Simulation summary

We ran HSE06@PBE on the (100) surface plane of LiBGeO4 in I-4, #82 (6.8 Å thin film) and found that its ionisation energy is 8.48 eV.